According to HISS, Ba2NiO4 (space group I4/mmm) (remark: doubtful: the average over energy may be far from the value at the Fermi level itself, and can even change the other way) has a DOS near E_F (about ±0.2 eV) of 0.155 states/eV per atom.

At the MS0 level, the tetragonal SrIr4In6(001) surface (space group I-42m) (film thickness 10.0 Å) shows a DOS near E_F (about ±0.2 eV) of 0.789 states/eV per atom.

According to hybrid DFT (HSE06), the monoclinic TiNb2C2(110) surface (space group C2/c) (film thickness 8.9 Å) has a DOS near E_F (about ±0.2 eV) of 0.314 states/eV per atom.

At the DFT (LDA) level, the tetragonal MnPt2Al(110) surface (space group P4/mmm) (film thickness 12.1 Å) (remark: not the ground state) shows a DOS near E_F (about ±0.2 eV) of 0.497 states/eV per atom, a spin polarization P close to the Fermi level of -28.38 % and a largest single-site spin moment (m_max) of 4.147 Bohr magnetons.

At the DFT (LDA) level, the monoclinic NbV6Mo2(100) surface (space group C2/m) (film thickness 9.1 Å) shows a DOS near E_F (about ±0.2 eV) of 1.208 states/eV per atom.

According to vdW-DF, a free-standing 2D crystal of trigonal Co2NiTe6 (space group P-31m) (1L nanosheet) (remark: doubtful: the k-mesh, or the interpolation on it, may be too coarse) has a DOS near E_F (about ±0.2 eV) of 0.453 states/eV per atom.

According to TM, the rhombohedral Fe2Co2Al(0001) surface (space group R-3m) (film thickness 12.3 Å) has a DOS near E_F (about ±0.2 eV) of 0.631 states/eV per atom, a spin polarization P close to the Fermi level of -35.06 % and a largest single-site spin moment (m_max) of 2.884 Bohr magnetons.

According to BEEF-vdW, the hexagonal Sc3RuCo2Sn3(10-10) surface (space group P-62m) (film thickness 12.8 Å) has a DOS near E_F (about ±0.2 eV) of 0.685 states/eV per atom, a spin polarization P close to the Fermi level of 2.98 % and a largest single-site spin moment (m_max) of 0.430 Bohr magnetons.

According to DFT (r2SCAN), the (10-10) surface of ScCuGe (space group P-62m) (11.1 Å film) has a DOS near E_F (about ±0.2 eV) of 0.272 states/eV per atom.

At the v2-sregTM level, tetragonal Zr4CoNi (space group I422) shows a DOS near E_F (about ±0.2 eV) of 1.202 states/eV per atom.

According to HISS, the (11-20) surface of FeCo7 (space group P-6m2) (4.9 Å film) (remark: doubtful: the cells may differ in a second way, such as a distortion that only some of them made, so their differences needn't come from the stated change) has a DOS near E_F (about ±0.2 eV) of 0.134 states/eV per atom.

According to r²SCAN+SOC, the (110) surface of Ta5W3 (space group P4/mmm) (6.8 Å film) (remark: doubtful) has a DOS near E_F (about ±0.2 eV) of 0.864 states/eV per atom.

At the optB88-vdW level, the tetragonal Hf2NbGa(110) surface (space group P4/mmm) (film thickness 12.1 Å) shows a DOS near E_F (about ±0.2 eV) of 1.168 states/eV per atom.

According to r²SCAN+rVV10, tetragonal Zr5NiZn4 (space group P4/mmm) has a DOS near E_F (about ±0.2 eV) of 0.727 states/eV per atom.

According to BEEF-vdW, a (101)-oriented film of ZrTiAg (about 10 Å thick, with gold in place of the outermost silver) has a DOS near E_F (about ±0.2 eV) of 1.168 states/eV per atom, a spin polarization P close to the Fermi level of 5.92 % and a largest single-site spin moment (m_max) of 0.674 Bohr magnetons.

At the DFT (r2SCAN) level, the tetragonal VCr8(100) surface (space group I4/mmm) (film thickness 12.7 Å) (remark: doubtful: a missing or small moment may come from starting with too little spin, or none) shows a DOS near E_F (about ±0.2 eV) of 0.904 states/eV per atom.